formula & space group & experiment & method & bulk resistivity at room temperature [μΩ·cm] \\
\hline
cubic Au3Cu intermetallic & Pm-3m, No. 221 & resistivity = 3.7 μΩ cm (ordered L1_2, 298 K, phonon part only, residual resistivity subtracted) & r2SCAN & 5.1 \\